First-principles data

When the (110) Na4TiO4 surface (space group P-1) is calculated with DFT (r2SCAN), the specific surface energy is 0.64 J/m^2.
We ran r2SCAN+rVV10 on the (001) surface of ErSi (space group Cmcm) and found that its specific surface energy is 1.52 J/m^2.
We ran DFT (r2SCAN) on the (110) surface of CaZr2Ir2 (space group I4/mmm) and found that its specific surface energy is 1.24 J/m^2.
We ran DFT (r2SCAN) on the (130) Zr3PdC surface (space group Cmcm) and found that its specific surface energy is 1.79 J/m^2.
When the (001) CaIr2GaSi surface (space group P4/nmm) is calculated with DFT (r2SCAN), the specific surface energy is 1.56 J/m^2.
When the (0001) surface of Ti5CuGa3 (space group P63/mcm) is calculated with DFT (r2SCAN), the specific surface energy is 1.86 J/m^2.
We ran DFT (r2SCAN) on the (112) CaGa2Se4 surface (space group Fddd) and found that its specific surface energy is 0.40 J/m^2.
When the (210) surface of Sr3CdO4 (space group Pm-3m) is calculated with DFT (r2SCAN), the specific surface energy is 0.91 J/m^2.
When the (041) surface of Tb2Co2In (space group Cmmm) is calculated with DFT (r2SCAN), the specific surface energy is 1.21 J/m^2.
We ran DFT (r2SCAN) on the (10-14) surface of LaNi3Ge2 (space group P63/mmc) (no spin) and found that its specific surface energy is 1.43 J/m^2.
We ran r2SCAN+rVV10 on the (11-3) surface of Ti2ON2 (space group P1) and found that its specific surface energy is 1.45 J/m^2.
We ran r2SCAN+rVV10 on the (01-15) Ta6C3N surface (space group R3) and found that its specific surface energy is 3.41 J/m^2.
We ran DFT (r2SCAN) on the (112) Ba3Au4Sn4 surface (space group Immm) and found that its specific surface energy is 0.61 J/m^2.
When the (310) MgBe2Te3 surface (space group Cmc2_1) is calculated with r2SCAN+rVV10, the specific surface energy is 0.46 J/m^2.
When the (11-23) Ta2Ni3Ga surface (space group P6_3/mmc) is calculated with DFT (r2SCAN), the specific surface energy is 2.57 J/m^2.
We ran DFT (r2SCAN) on the (111) surface of PtSnS (space group P213) and found that its specific surface energy is 1.08 J/m^2.
We ran DFT (LDA) on the (20-1) Mo5Cr11 surface (space group Pm) (no spin) and found that its specific surface energy is 3.56 J/m^2.
When the (20-1) Cu2Ga2Se3S surface (space group C2) is calculated with r2SCAN+rVV10, the specific surface energy is 0.64 J/m^2.
When the (010) surface of Sr5Ti5O13 (space group P-1) is calculated with DFT (r2SCAN), the specific surface energy is 1.13 J/m^2.
When the (0001) Sm6RuO12 surface (space group R-3) is calculated with DFT (r2SCAN), the specific surface energy is 0.81 J/m^2.
When the (112) Ac2Be2O5 surface (space group C2/c) is calculated with DFT (r2SCAN) (remark: may be polar), the specific surface energy is 1.18 J/m^2.
We ran DFT (r2SCAN) on the (010) surface of Ta2Au (space group Fmmm) and found that its specific surface energy is 2.24 J/m^2.
We ran DFT (r2SCAN) on the (110) Fe4Ni5Zn surface (space group Pmmm) and found that its specific surface energy is 2.11 J/m^2.
When the (101) SrTi2Nb2O6 surface (space group P4/mmm) is calculated with DFT (r2SCAN), the specific surface energy is 1.57 J/m^2.